DFT results

crystal, symmetry, functional, remark, magnetic moment [μB/atom]
orthorhombic RbMgAu4, #65, r²SCAN, -, 0.0
LiAl2Cr3O8, R3m, r²SCAN+U, -, 0.0
orthorhombic LiN, #47, r²SCAN, -, 0.0
orthorhombic NiPd3, #62, r²SCAN, -, 0.5
trigonal FeAu3Cl6, #149, r²SCAN+U+rVV10, -, 0.0
tetragonal Mg2Ni2H, #123, PBE, -, 0.0
orthorhombic HgAu2Se2, #64, r²SCAN, -, 0.0
MgBeSiC2, P3m1, r²SCAN, -, 0.0
orthorhombic Cs2SrSn4, #63, r²SCAN, -, 0.0
trigonal AgBiP2S6, #163, r²SCAN+rVV10, -, 0.0
DyPdSb, F-43m, PBE, 4f moments left out, 0.0
orthorhombic Cs2MnCrO4, #36, r²SCAN+rVV10, the magnetic order is undecided, 0.0
Lu2GaAlO6, Ibca, HSE06, -, 0.0
orthorhombic iron trichloride (FeCl3), #70, r²SCAN+U, -, 1.2
monoclinic NaAsSe2, #9, rev-vdW-DF2, -, 0.0
Y2Nb3Si4, P21/c, r²SCAN, -, 0.0
cubic CoRhPdZn, #216, r²SCAN, -, 0.0
orthorhombic Li2VO3, #70, r²SCAN+U, -, 0.0
orthorhombic CuTaMoS4, #51, PBE, -, 0.0
Gd2BeB2C2, Cmmm, r²SCAN, -, 2.0
orthorhombic LaMgAl2, #65, r²SCAN, -, 0.0
Ag3Rh4O8, R-3m, r²SCAN, -, 0.0
tetragonal RbNa5O3, #119, r²SCAN, -, 0.0
rhombohedral orthophosphoric acid (H3PO4), #146, r²SCAN, -, 0.0
Sc2ClF5, Pm, r²SCAN+rVV10, -, 0.0
cubic quicksilver (Hg), #213, r²SCAN, -, 0.0
cubic Cs2AgAu, #225, r²SCAN+rVV10, -, 0.0
trigonal LiInF4, #149, r²SCAN, -, 0.0
trigonal Li5MnO6, #147, r²SCAN+U, -, 0.0
GeH4, Imm2, r²SCAN+D4, -, 0.0
rhombohedral K2TlGdO4, #166, r²SCAN, -, 0.0
orthorhombic LiCa3Fe2N3, #66, r²SCAN, -, 0.0